Computed values

Formula  Space group  Case  Functional  Result
alpha-Sn  Fd-3m  -1.5% biaxial strain in the (001) plane  PET-OMat-S (machine-learned potential)  E_strain 2.740 meV/atom; avg. in-plane stress (+ = tension) -0.808 GPa
CdMgO3Zn  P3m1  +1% biaxial strain in the (0001) plane, other dimensions held  DFT-PBEsol  E_strain 1.993 meV/atom; avg. in-plane stress (+ = tension) 2.394 GPa
Pt4GeSi3  Pm  +0.8% uniaxial strain along [010]  CHGNet 0.3.0 (machine-learned potential)  E_strain 0.079 meV/atom; σ (uniaxial, tension positive) 0.259 GPa
Al4BaPbTe8  P422  +3% biaxial strain in the (001) plane  SevenNet-l3i5 (machine-learned potential)  E_strain 8.339 meV/atom; avg. in-plane stress (+ = tension) 1.208 GPa
tetragonal LaVO4  I41/amd  +2% biaxial strain in the (100) plane  DFT-PBE  E_strain 9.062 meV/atom; avg. in-plane stress (+ = tension) 4.606 GPa
Co2MgO4  Pmmn  -1.2% biaxial strain in the (100) plane  PET-OMAD-S (machine-learned potential)  E_strain 3.013 meV/atom; avg. in-plane stress (+ = tension) -4.353 GPa
Cd4MgSe5  I-4m2  +2% uniaxial strain along [110], other dimensions held  DFT-PBEsol  E_strain 1.815 meV/atom; σ (uniaxial, tension positive) 1.246 GPa
PbS4Sc2  Pnma  +2% uniaxial strain along [001]  DFT-PBE  E_strain 2.289 meV/atom; σ (uniaxial, tension positive) 1.737 GPa